MgAl2SiO6 (R-3m)
functional: r2SCAN
mean atomic volume: 10.5 Å³ per atom